Q: What does a mean-field microkinetic model on RPBE//rev-vdW-DF2 (worse than guessing on published processes) give for thermal-mode ALD Ir on Ir(111) (precursor: IrF₆, co-reactant: SiH₄) (doses: 10 Pa for 2 s then 100 Pa for 10 s, with 5 s purges) (remark: this model missed its lab check; some by-products' volatility is assumed; etching; that may be false, as this functional puts deposition too far uphill; etching may be this functional's error)?
A: The net Ir deposition per ALD cycle at 400 °C is -3.5 atoms/nm².